First-principles data

Within r2SCAN+U, Na3Co(AsO4)(BO3) (P21/m) is found to have a convex hull distance ΔE_hull of 50 meV atom⁻¹ and a density of 3.61 g/cm^3.
RhNiP6 (C2/m) was studied in r²SCAN, where its density of states at the Fermi energy equals 0.39 per eV per atom.
VHg3Te2F6 (C2/m) was studied in r2SCAN+U, where its density of states effective mass for electrons equals 6.9 m_e, its conduction band effective density of states Nc at 300 K equals 4.6e+20 cm⁻³, its splitting between the lowest CB and the next like-spin CB equals 0.00 eV, its spin splitting between the conduction band edges equals 0.44 eV, its hole effective mass mh* equals 8.6 m_e and its density of states effective mass of holes equals 5.8 m_e.
In8Ag4La (I4/mmm) was studied in r²SCAN, where its computed band-gap energy equals 0.0 eV.
BiCa2Li2Sb (P-6m2) was studied in r2SCAN+rVV10 shifted to the HSE06 gap, where its n(0) equals 3.10, its high-frequency dielectric constant ε∞ equals 9.63, its real part of the complex refractive index at 589 nm equals 3.83, its long-wavelength birefringence equals 0.238, its 589 nm birefringence equals 0.252 and its direct optical absorption onset E_onset at 1 μm⁻¹ equals 1.59 eV.
C14 Be2Mo was studied in r²SCAN, where its free-carrier plasma energy without interband screening equals 3.81 eV, its minimum unscreened ħω_p over polarizations equals 3.38 eV, its lowest plasmon frequency equals 8.02 eV, its Q_LSP (−ε′/ε″) at 633 nm equals 0.06, its αs (opaque sample) equals 39 % and its daylight transmission at 10 nm thickness equals 16 %.
Within r²SCAN, Pd5Mg (C2/m) is found to have a minimum magnesium–palladium bond distance d_min of 2.76 angstrom and a shortest Pd–Pd distance of 2.76 angstrom.
Within r²SCAN, Ni3Co2 (R-3m) is found to have a Co 3d electron count per atom (filled states) of 7.7, an occupied Co 3d band center relative to the Fermi level of -2.93 eV, a Ni 3d electron count per atom (filled states) of 8.8 and an occupied Ni 3d band center relative to the Fermi level of -2.39 eV.
Ti2Rh5Ge (Pbam) was studied in r²SCAN, where its absolute value of the nuclear quadrupole coupling constant of germanium equals 28.7 MHz and its max. NQR freq. (Ge) equals 4.71 MHz.
Lu13Gd3O24 (C2) was studied in HSE, where its computed direct gap Eg^dir equals 5.23 eV.
GaPtCu2 (Pmmn) was studied in r²SCAN, where its ε1 at 633 nm equals -9.4 and its imaginary dielectric function ε2(633 nm) equals 13.
Within r²SCAN, Ir2CoCr (Amm2) is found to have a Cr 3d electron count per atom (filled states) of 5.0, an occupied Cr 3d band center relative to the Fermi level of -2.58 eV, a Co 3d electron count per atom (filled states) of 7.7, an occupied Co 3d band center relative to the Fermi level of -2.88 eV, an Ir 5d electron count per atom (filled states) of 7.9 and an occupied Ir 5d band center relative to the Fermi level of -3.84 eV.
Within r²SCAN, MnGa (I41/amd) is found to have an absorption cross section per unit volume of a small sphere in water from 400 to 700 nm of 17 μm²/μm³ and an absorption cross section per unit volume of a small sphere in water from 700 to 1350 nm of 5.4 μm²/μm³.
LiAg2PuO4 (P2/m) was studied in r2SCAN+U, where its electric field gradient (EFG) Vzz at lithium nuclei equals -0.182 ×10²¹ V/m², its asymmetry parameter η of the Li EFG tensor equals 0.57, its absolute value of the nuclear quadrupole coupling constant of lithium equals 0.176 MHz and its max. NQR freq. (Li) equals 0.093 MHz.
Within r²SCAN, Ba2NdIrO6 (Fm-3m) is found to have an electric field gradient (EFG) Vzz at barium nuclei of 0.00 ×10²¹ V/m², an electric field gradient (EFG) Vzz at neodymium nuclei of 0.00 ×10²¹ V/m², an electric field gradient (EFG) Vzz at iridium nuclei of 0.00 ×10²¹ V/m², an electric field gradient (EFG) Vzz at oxygen nuclei of 5.99 ×10²¹ V/m², an asymmetry parameter η of the O EFG tensor of 0.00 and an absolute value of the nuclear quadrupole coupling constant of oxygen of 3.71 MHz.
Li4Pa3S8 (C2) was studied in r²SCAN, where its formation energy from the elements equals -1.7 eV/atom.
TaGaMg2N4 (Pmn2_1) was studied in r²SCAN, where its average Bader volume of Mg equals 5.2 Å^3, its average Bader volume of Ga equals 9.6 Å^3, its average Bader volume of Ta equals 11.8 Å^3 and its average Bader volume of N equals 17.3 Å^3.
Pd2RhMo (R3m) was studied in r²SCAN, where its free-carrier plasma energy without interband screening equals 6.61 eV, its minimum unscreened ħω_p over polarizations equals 4.44 eV, its lowest plasmon frequency equals 9.49 eV, its Q_LSP (−ε′/ε″) at 633 nm equals 0.47, its αs (opaque sample) equals 25 % and its daylight transmission at 10 nm thickness equals 12 %.
Within r²SCAN, Ba3In2P4O16 (P2_1/c) is found to have a bulk modulus of 58 GPa.
HgKAsCl6 (P312) was studied in r2SCAN+rVV10, where its computed direct gap Eg^dir equals 3.33 eV and its computed Eg^SOC equals 2.98 eV.
ZrOF2 (Pca2_1) was studied in r2SCAN+rVV10, where its intralayer electron effective mass equals 2.9 m_e, its density of states effective mass for electrons equals 11 m_e, its conduction band effective density of states Nc at 300 K equals 8.8e+20 cm⁻³, its energy separation to the next conduction band equals 0.00 eV, its hole effective mass mh* equals 2.7 m_e and its in-plane hole effective mass equals 1.8 m_e.
La6Cu2Sn7 (C2/m) was studied in r²SCAN, where its volume per atom equals 28 Å³/atom.
Within r2SCAN+rVV10, RhBa2N (P4/mmm) is found to have a Ba 5p electron count per atom (filled states) of 6.0, an occupied Ba 5p band center relative to the Fermi level of -13.99 eV, a Rh 4d electron count per atom (filled states) of 8.1, an occupied Rh 4d band center relative to the Fermi level of -2.67 eV, a N 2p electron count per atom (filled states) of 4.3 and an occupied N 2p band center relative to the Fermi level of -4.07 eV.
CsAsH (C2/m) was studied in r2SCAN + spin-orbit coupling, where its valence-band spin splitting Δv equals 0.00 meV, its spin-splitting coefficient αVB equals 0.00 eV Å, its spin-orbit-induced spin splitting in the conduction band equals 0.00 meV and its conduction-band spin-splitting coefficient α equals 0.00 eV Å.